MACE-MPA-0 (machine-learned potential) predicts that a neutral vacant N site (site 3 of 4) in B3N2P in Cm (36-atom supercell, referenced to the pure elements) (remark: doubtful: it relaxed to a cell whose proportions differ from the given one's by over 8%) has a ΔEf of 3.29 eV.